Computed values

compound	symmetry	case	method	result	expt.
Co$_{3}$RhNi$_{2}$	P3m1	-	MACE-MPA-0 (machine-learned potential)	Hill shear modulus 106.6 GPa; E$_{VRH}$ 272.7 GPa; elastic stiffness coefficient c$_{11}$ 379.9 GPa; elastic stiffness coefficient c$_{12}$ 143.3 GPa; elastic stiffness coefficient c$_{13}$ 108.7 GPa; elastic stiffness coefficient c$_{33}$ 370.5 GPa	-
C14H6Br2O2	P-1	at 8 GPa	rVV10	unit cell dimension a 6.331 Å; unit-cell parameter b 7.654 Å; unit cell dimension c 10.63 Å; calculated density 2.763 g/cm^3; average nearest-neighbour interatomic distance 1.253 Å; min. C–1NN distance 1.080 Å	-
CsKMoOF5	Imm2	+2% biaxial strain in the (010) plane, other dimensions held	r2SCAN	total magnetic moment per atom 0.1 μB/atom	-
Ni$_{5}$AgCu$_{4}$Bi$_{2}$	Cm	in the Ni$_{5}$AgCu$_{4}$Sn$_{2}$ lattice	r2SCAN	density of states within about 0.4 eV of the Fermi energy 0.512 states/eV per atom	-
Zr$_{2}$TiVS$_{8}$	P$\bar{3}$m1	at 2 GPa	r2SCAN+D3(BJ)	total magnetic moment per atom 0.1 μB/atom	-
Be$_{2}$Zn$_{3}$Se$_{5}$	R3m	-	HSE06	calculated band gap 3.1 eV	-
TiRu3	Imm2	-	r2SCAN	volume per atom 14 Å³ per atom	-
Ge$_{2}$N$_{2}$O	Cmc2$_{1}$	-	HSE06+BSE	BSE refractive index at 589 nm 2.084	Ge2N2O (phase not stated): refractive index = 1.8 (film, GeO2 layer nitrided by long ammonia anneal)
V$_{2}$Rh	I4/mmm	-	rSCAN	density of states within about 0.2 eV of the Fermi energy 1.452 states/eV per atom; Fermi-surface average of v$_{F}$ 2.822 10⁵ m/s	-
AlGa$_{4}$NP$_{4}$	R3m	ε$_{biax}$ = -3% in the (0001) plane	r2SCAN	ΔE vs. the undeformed cell 24.05 meV per atom; mean in-plane normal stress in the tension-positive convention -7.377 GPa	-
Ti$_{2}$NbMoS$_{8}$	Pmm2	[100] axis strained uniaxially by -2%	rev-vdW-DF2	density of states within about 0.4 eV of the Fermi energy 0.478 states/eV per atom; ΔE vs. the undeformed cell 4.029 meV per atom; σ (uniaxial, tension positive) -3.312 GPa	-
ZrCo5Al2	R-3m	-	MACE-MPA-0 (machine-learned potential)	volume per atom 13 Å³ per atom	-